{"compound": "clean, dimerized Si₀.₅Ge₀.₅(100) with p(2x2) dimer buckling", "system": "C atom (bonded to O and 2 C, and to Ge of the surface) of intact adsorbed hexafluoroacetylacetone (enol), coverage 0.82 per nm²", "method": "HSE06 ΔSCF on r²SCAN+rVV10 geometries", "remark": "its lab check passed, but had no case like this; one random arrangement of the alloy", "C 1s binding energy (referenced to the vacuum level of the adsorbate-free surface, calibrated to one measured line) [eV]": 291.34}